crystal  space group  theory  heat of formation [eV/atom]
CaAlSi  Cmcm  DFT (r2SCAN)  -0.36